crystal, system, functional, remark, result
amorphous InGaZnO4 (cooled at 270 K/ps), "In atom (with a share of the trapped electrons; neighbours O at 2.08, 2.13, 2.21 and 2.30 Å; nearest metal Zn at 2.96 Å; 1.92 Å from the defect) at an O vacancy (charge 0; the missing O was bonded to 2 In and 2 Zn; nearest metals Zn at 1.7 Å, In at 1.9 Å, In at 2.1 Å, Zn at 2.6 Å and Zn at 3.2 Å)", r2SCAN meta-GGA, not checked against measurements; a learned potential made the glass; with the core hole its sign may differ, initial-state contribution to the In 1s binding energy shift from the average over In atoms in the defect-free film 0.33 eV; initial-state In 1s core-level binding energy shift relative to the same atom in the defect-free structure 0.31 eV
amorphous SiO2 with 4.1 OH per nm², "Cl atom (in a molecule with no bond to the surface; bonded to Si; one of 6 alike) of intact adsorbed Si2Cl6, coverage 0.69 per nm²", r2SCAN ΔSCF on r2SCAN+rVV10 geometries, "not checked against measurements; one small patch, and a learned potential made the glass; the surface is metastable, as it has a lower form", "Cl 2p3/2 BE shift (reference: Cl attached to Si in Si2Cl6 vapor) -0.60 eV; Cl 2p3/2 CLS in the initial-state approximation, relative to Cl bonded to Si in isolated Si2Cl6 molecules 0.06 eV; final-state component ΔE_final of the Cl 2p3/2 shift from Cl bonded to Si in Si2Cl6 gas -0.66 eV"
"InMe3 adsorbed on Si(110), with one H on each top Si atom", "non-dissociative adsorption, θ = 0.80 nm⁻²", HSE06-D3//r2SCAN+rVV10, not checked against measurements, E_ads (negative for stable adsorption) -0.57 eV
Ru(0001) surface with a 1/4 ML p(2×2) oxygen adlayer in hcp hollow sites, "Ti atom (in C6H18N3Ti; bonded to 3 N, and to 2 O of the surface) of the adsorbed product of the step Ti(NMe2)4 → Ti(NMe2)3* + NMe2*, adsorbed at an areal density of 0.99/nm²", PBEsol ΔSCF on r2SCAN+rVV10 geometries, "its lab check passed, but had no case like this; its calibration, in a metal, may not carry over; the product may have lower forms; less sure for a transition metal in a compound", "EB(Ti 2p3/2) (EF = 0, calibrated to one experimental line) 455.19 eV"